Calculated properties

[r2SCAN on HSE06 geometries] baddeleyite-type HfO2, Si_{Hf}-Sr_{Hf} associate, charge -1, spin 1/2, about C1 symmetry, nucleus: Sr with 7 O at 2.27 to 2.61 Å, part of the defect, 4.41 Å from the atom with the most spin (remark: this charge is never the stable one; the isotropic part lacks core polarization): isotropic ⁸⁷Sr hyperfine coupling a = -7.11 MHz, axial ⁸⁷Sr hyperfine coupling b (A∥ = a + 2b) = -1.41 MHz